A surface Co atom (bonded to H and 9 Co, and to 2 B of the adsorbate; level with the adsorbate-free surface's top heavy atom) beside reacted B2H6 (split into B2H5 (on Co) and H (on Co)) on Co(0001) (clean surface) (adsorbed at a surface density of 1.19 × 10¹⁴ per cm²) was studied in PBEsol ΔSCF on r²SCAN+rVV10 geometries (remark: its lab check passed, but had no case like this; its calibration, in a metal, may not carry over; other products may be lower; about the mean of a spin-split line), where its cobalt 2p3/2 electron binding energy below the Fermi level after calibration against a single experimental peak equals 778.41 eV. A surface Co atom (bonded to H and 7 Si; 0.5 Å below the adsorbate-free surface's top heavy atom) beside reacted SiH3(NMe2) (split into C2H8NSi (on Co and Si) and H (on Co and Si)) on adsorbate-free CoSi2(111) cut to expose an intact Si-Co-Si sandwich layer (adsorbed at a surface density of 0.91 × 10¹⁴ per cm²) was studied in r²SCAN ΔSCF on r²SCAN+rVV10 geometries (remark: its lab check passed, but had no case like this; its calibration, in a metal, may not carry over; other products may be lower), where its cobalt 2p3/2 electron binding energy below the Fermi level after calibration against a single experimental peak equals 778.45 eV.